DFT results

zinc-blende GaAs [F-43m], O on As's site, charge 0, spin 1/2, about C3v symmetry, nucleus: As with 4 Ga at 2.44 to 2.46 Å, 2.46 Å from the atom with the most spin, mean of 3 alike | r2SCAN on HSE06 geometries (remark: this charge is never the stable one; the isotropic part lacks core polarization; in a test radical the isotropic part was over 25% off the all-electron value) | isotropic ⁷⁵As hyperfine coupling a: 90.5 MHz | axial ⁷⁵As hyperfine coupling b (A∥ = a + 2b): 15.1 MHz